PbSiGe2 (C2/m, monoclinic) / PET-OMAD-S (machine-learned potential) / formation energy per atom: 0.20 eV per atom